Computed values

formula & symmetry & method & result \\
\hline
tetragonal Cs4TlCl5 & #79 & MACE-MPA-0 (machine-learned potential) & shear modulus (Hill average) 5.54 GPa; Young's modulus (Hill average) 14.43 GPa; elastic constant C11 24.83 GPa; elastic constant C12 8.44 GPa; elastic constant C13 5.73 GPa; elastic constant C33 20.55 GPa \\
orthorhombic AtBr3 & #36 & DFT (LDA) & shear modulus (Hill average) 9.68 GPa; Young's modulus (Hill average) 25.26 GPa; Poisson's ratio (Hill average) 0.305 \\